Computed values

| crystal | case | method | remark | result |
|---|---|---|---|---|
| amorphous SiO2 with 4.1 OH per nm² | band of the Si-C stretch of CH3 bonded to Si (mixed with the motion of the slab's own bonds; one mode per cell) at the reacting site after the step O-H* + SiMe3Cl → O-SiMe3* + HCl, 1.5 nm² cell | r²SCAN+rVV10 | one small patch, and a learned potential made the glass; the product may have lower forms | average interatomic distance in the bonds that stretch 1.854 angstrom; longitudinal Cartesian force constant between the bonded atoms 15.8 eV/Å² |
| Si(100)-(2×1)-H phase with all dimers doubly occupied as H–Si–Si–H | band of the antisymmetric C-H stretch of CH2 bonded to C and Si (mixed with the antisymmetric C-H stretch of CH2 bonded to two C; one mode per cell) at the reacting site after the step Si-H* + Si(nPr)Cl3 → Si-Si(nPr)Cl2* + HCl, simulation cell of 1.2 nm² | DFT (PBEsol) | the product may have lower forms | average interatomic distance in the bonds that stretch 1.108 angstrom |